formula & system & method & remark & total energy difference, heaped or upright configuration minus flat-lying configuration [eV] \\
\hline
a 2-atom Co cluster on α-cristobalite SiO2(101) with 2.4 OSiMe3 and 2.4 OH per nm² & unreacted with the surface & HSE06+D3(BJ)//r²SCAN+rVV10 & the same calculation in r2SCAN+rVV10 missed its lab check; an atom lies within the surface; may include a change of the surface itself; rests on an intact structure that is metastable against reacting with the surface & 0.07 \\